Simulation summary

wurtzite GaN (space group P63mc), As on N's site next to Mn on Ga's site, charge +1, spin 3/2, about Cs symmetry, nucleus: Ga with 4 N at 1.93 to 1.95 Å, 3.29 Å from the atom with the most spin, mean of 2 alike | HSE (remark: the isotropic part lacks core polarization) | A_iso(⁶⁹Ga): 21.2 MHz | b(⁶⁹Ga) (axial hf term, A∥ = a + 2b): 1.58 MHz